Computed values

LaSc₂Ga₄ (space group Immm), (010) facet, 8.3 Å film by GGA-PBEsol → average DOS within approximately ±0.2 eV of the Fermi level 0.880 states/eV per atom
Ti₂VCN₂ (space group I4mm) by PBEsol+U → average DOS within approximately ±0.4 eV of the Fermi level 0.473 states/eV per atom
AgBi₂F₈ (space group C2/m) by r²SCAN (remark: doubtful: the average over energy may be far from the value at the Fermi level itself, and can even change the other way) → average DOS within approximately ±0.4 eV of the Fermi level 0.301 states/eV per atom
Ti₃Mo₂Al (space group P4/mmm) by EAM (force field) (remark: doubtful: it relaxed to a cell whose proportions differ from the given one's by over 8%) → G_Hill 53.55 GPa, Young's modulus (Voigt–Reuss–Hill average) 141.2 GPa, C11 196.2 GPa, C12 104.4 GPa, C13 110.1 GPa, C33 140.2 GPa
Sb₆Se₄Te₅ (space group C2/m), Br substitutional on Se (3-fold site), 1 in 12 by DFT-LDA (remark: doubtful: it includes the strain energy of another functional's geometry) → substitution energy -0.38 eV
Zr₂PdSi₂ (space group Immm), neutral Pd vacancy defect, 35-atom cell, from the pure elements by DFT-LDA (remark: doubtful: it includes the strain energy of another functional's geometry) → ΔEf 2.91 eV
Na₂SrCoO₄ (space group I4̄), (100) facet, 11.4 Å film by r²SCAN → CBM depth below vacuum 4.74 eV
La4RhPd (space group P4/mcc), neutral Pd vacancy, 24-atom cell, from the pure elements by MACE-MPA-0 (machine-learned potential) → ΔEf 1.82 eV
Y₂Co₃ZnGe₄ (space group C222), Sc substitutional on Y, 1 in 6 by AM05 (remark: doubtful: it includes the strain energy of another functional's geometry) → substitution energy 0.57 eV
V₉W (space group P2₁/m), (010) facet, 4.2 Å film by SOGGA → average DOS within approximately ±0.2 eV of the Fermi level 1.688 states/eV per atom
Ba₂HgPSb (space group P2₁/m), (100) facet, 7.6 Å film by HISS+SOC → ionisation energy 3.35 eV
Ti3VTe8 (space group R-3m), sheet, 1 layer by rVV10 → enthalpy of formation -0.42 eV atom⁻¹